Li4IrCu in I422 was studied in HSE12s, where its N(E) within ~0.2 eV of EF equals 0.191 states/eV per atom.